Simulation summary

gas-phase reaction TeH(vinyl) → TeH2 + C2H2
functional: PBE0-D3(BJ)
magnitude of the transition state's imaginary frequency: 123 cm-1
C-H distance in the transition state (breaking bond): 1.096 Å
Te-C distance in the transition state (breaking bond): 4.340 Å
Te-H distance in the transition state (forming bond): 3.003 Å

amorphous HfO2 with 6.7 OH per nm², inhibitor layer of trimethoxy(phenyl)silane (bound by SiPh(OMe)3 + H* → SiC8H11O2* + CH4O), 1.19 nm² cell
functional: optB88-vdW//r2SCAN+rVV10
remark: r2SCAN+rVV10 missed its lab check on layers' densities and losses; one patch of a glass that a learned potential made; sensitive to the site
reaction energy per added molecule (from 0 to 0.8 per nm²): -1.28 eV
reaction energy per added molecule (from 0.8 to 1.7 per nm²): -1.17 eV
reaction energy per added molecule (from 1.7 to 2.5 per nm²): -0.71 eV
reaction energy per added molecule (from 2.5 to 3.3 per nm²): 0.59 eV

amorphous Al2O3 with 7.2×10¹⁴ OH/cm², reaction RuCpEt(CO)2 → Ru(C5H5)Et(CO)* + CO (RuCpEt(CO)2 = dicarbonyl(cyclopentadienyl)(ethyl)ruthenium), lateral cell area 1.11 nm², under 10 Pa of gas
functional: transition-state theory on ωB97M-V//r2SCAN+rVV10
remark: r2SCAN+rVV10 missed its lab check on sticking probabilities; includes a surface proton's move; one patch of a glass that a learned potential made; the slab has a lower form; with estimated vibrations
log10 of the rate constant of the reaction from the adsorbed state in s⁻¹ (250 °C): -5.9

NbI3 (space group No. 193)
functional: rev-vdW-DF2
remark: has imaginary modes; open d shells are described poorly without a U
volume: 35.4 Å³ per atom

an O vacancy near the interface of amorphous Al2O3 on bixbyite In2O3(001), 7.3 Å into the bixbyite In2O3 from interface 1, at a site bonded to 4 In
functional: HISS
remark: one site in one model; not converged with the cell's size; the same calculation in HSE06 missed its lab check
transition level above valence band of bixbyite In2O3 (+2/+1): 3.35 eV

B2 TiOs
functional: RPBE + Boltzmann transport with electron-phonon scattering
remark: the same calculation in r2SCAN missed its lab check
phonon-limited resistivity at 295 K: 4.47 μΩ cm
electron mean free path at 295 K, as ρλ over the phonon-limited resistivity: 46.8 nm

the gas-phase dissociation SiMe(OH)3 → SiMe(OH)2 + OH
functional: PBE0-D3(BJ)//ωB97X-D3(BJ)
remark: not checked against measurements
bond dissociation energy at 0 K: 5.57 eV

interstitial H at the (211) twin boundary in θ-CuAl2, solute coverage 2.71 atoms/nm²
functional: r2SCAN + Landauer transport
remark: this method missed its lab check on pure metals' clean boundaries; may include another fault beside the boundary; may not be converged
specific resistance added to the clean boundary's: 0.088 fΩ m²
specific resistance: 1.00 fΩ m²
mean electron reflection probability: 48.8 %
Landauer conductance per area: 0.4872 ×10¹⁵ S/m²

lead-doped HfO2 in the polar Pca2_1 phase, Pb on 9.38% of cation sites with compensating V_O on 4.69% of O sites, fully relaxed (zero stress), one Hf29Pb3O61 SQS realization, single ferroelectric domain, Voigt axes 1 ∥ long lattice vector and 3 ∥ P counted from fluorite
functional: r2SCAN+rVV10
remark: not checked against measurements
piezoelectric constant e33: -1.50 C/m²
piezoelectric constant e31: -1.98 C/m²
piezoelectric constant e32: -2.06 C/m²
piezoelectric constant e15: -0.33 C/m²
piezoelectric constant e24: 0.49 C/m²

gaseous AuCl(N2), name: chloro(dinitrogen)gold
functional: ωB97M-V//ωB97X-D3(BJ)
change in the cation's energy on relaxing from the neutral's geometry: -0.02 eV
change in the anion's energy on relaxing from the neutral's geometry (the anion is in loosely held pieces): -0.93 eV

OH-containing amorphous SiO2 (OH/Si molar ratio 1/6, cell composition Si36O75H6), reaction Si-O + HF → Si-F + H-O of one molecule with one Si-O bond, one representative site, d(Si–O) = 1.62 Å, ∠Si–O–Si = 131°, attacked Si bound to 4 O, leaving O to 2 Si
functional: PBE0-D3(BJ) on r2SCAN+rVV10 geometries
remark: barely checked against measurements; the glass is a bond-switching model; probably about 0.2 eV too low, to judge by coupled cluster on molecules; the attacked bond doesn't fully break
transition-state energy (relative to the free gas and the empty glass): 1.08 eV
activation barrier (from the molecule's lowest state beside the bond): 0.73 eV

solid Al(C4H14BN2)2H (C4H14BN2 has SMILES CN(C)[BH2-]N(C)C), molecular crystal, space group Pnn2, 2 formula units per primitive cell, an ordered model of a disordered crystal
functional: rev-vdW-DF2
remark: this method missed its lab check on differences between like compounds; probably too high, as the crystal has no thermal expansion or disorder
sublimation entropy at 298 K and 1 bar: 195 J/(mol K)

gas-phase ion-pair formation e⁻ + Ru(MeCp)H → RuH⁺ + MeCp⁻ + e⁻
functional: PBE0-D3(BJ)//ωB97X-D3(BJ)
remark: not checked against measurements; a ground state's spin is unsure
thermochemical threshold energy at 0 K: 10.30 eV

gas-phase OH⁺ formation via e⁻ + TeO2(OH) → TeO2 + OH⁺ + 2e⁻
functional: PBE0-D3(BJ)//ωB97X-D3(BJ)
remark: not checked against measurements
thermochemical threshold energy at 0 K: 14.62 eV

the gas-phase ligand exchange Rh(CH2CHCH2)3 + AlI3 → Rh(CH2CHCH2)2I + Al(CH2CHCH2)I2
functional: ωB97X-D3(BJ)
reaction entropy at 298 K and 1 bar: 37.6 J/(mol K)
zero-point contribution to the reaction enthalpy: -3.2 kJ/mol

unsupported 2-cation-layer ZrO2 (110) slab cleaved from the tetragonal P42/nmc phase, Miller indices referred to a 3.6 × 3.6 × 5.2 Å cell, 2 H2O adsorbed per 26 Å² surface cell on each side
functional: LDA on r2SCAN+rVV10 geometries
remark: not checked against measurements; sensitive to the arrangement of H
magnitude of the difference between its faces' vacuum levels: 0.01 eV

Ru (space group No. 194), shear plane (10-10), shear direction [0001], remaining stresses zero
functional: DFT-r2SCAN
volume change (at 1.4% shear strain): 0.0 %
volume change (at 3.5% shear strain): 0.1 %
volume change (at 7% shear strain): 0.3 %
volume change (at 10.5% shear strain): 0.7 %
volume change (at 12.2% shear strain): 0.9 %
volume change (at 14% shear strain): 1.2 %

(0001) surface of β-Si3N4 covered by 6.0 NH2 and 6.0 NH per nm², reaction Hf-N-H* + TaCl5 → Hf-N-TaCl4* + HCl (next cycle's ligand exchange; following N-H* + HfCl4 → N-HfCl3* + HCl and then N-HfCl3* + NH3 → N-HfCl2(NH2)* + HCl and then N-HfCl2(NH2)* + NH3 → N-HfCl(NH2)2* + HCl and then N-HfCl(NH2)2* + NH3 → N-Hf(NH2)3* + HCl; the grafted Hf is bonded to one N and two NH2 of the surface), 1.50 nm² supercell
functional: ωB97M-V//r2SCAN+rVV10
remark: not checked against measurements; other bonds change too
adsorption energy before reaction (negative if bound): -2.82 eV

a-InGaZnO4 (cooling rate 270 K/ps), Zn atom (bonded to 4 O; to 3 O without the defect; 3.22 Å from the defect) at an O vacancy (charge 0; the missing O was bonded to 2 In and 1 Ga; nearest metals Ga at 1.1 Å, In at 2.0 Å, In at 3.0 Å, Zn at 3.2 Å and In at 3.6 Å)
functional: LAK on r2SCAN geometries
remark: such values missed their lab check; a learned potential made the glass; includes a lasting rearrangement of the glass
quadrupole coupling C_Q of ⁶⁷Zn: 12.3 MHz

Cl substituting for Co at the coincidence interface of Si-terminated CoSi2(111) with bcc Ta(110), areal solute density 1/1.22 nm⁻², commensurate 5:8 surface cells, θ = 24.7°, ε(Ta) = 0.5%, -1.5%
functional: RPBE
remark: the same calculation in r2SCAN missed its lab check; an idealized interface, with no sites tried inside the Ta; the conductor would break within itself first
Rice-Wang change in the work of separation per solute atom (negative if embrittling) (solute on the Ta fracture surface): -4.09 eV

Sc/V co-substituted Pca2₁ ZrO2 (Sc on 9.38% of cation sites, V on 9.38% of cation sites), fully relaxed (zero stress), one Zr26Sc3V3O64 SQS realization, single ferroelectric domain, Voigt axes 1 ∥ long lattice vector and 3 ∥ P counted from fluorite
functional: DFT-HSE06
remark: not checked against measurements
elastic constant C11: 271 GPa
elastic constant C22: 347 GPa
elastic constant C33: 363 GPa
elastic constant C23: 122 GPa
elastic constant C13: 74 GPa
elastic constant C12: 98 GPa

α-GeTe (space group R3m), interstitial K
functional: r2SCAN+rVV10
remark: the guest may have taken a host atom's site; this charge state isn't settled
Bader charge of the K atom (defect charge -1): 0.73 e

Cu(111): OC(O)C(O)O* → 2 CO2*
functional: RPBE//rev-vdW-DF2
remark: not checked against measurements
reaction energy (each species adsorbed separately): -1.93 eV

gas-phase dissociative ionization e⁻ + ZrEtCl2 → ZrEtCl⁺ + Cl + 2 e⁻
functional: ωB97M-V//ωB97X-D3(BJ)
remark: not checked against measurements
thermochemical threshold energy at 0 K: 11.67 eV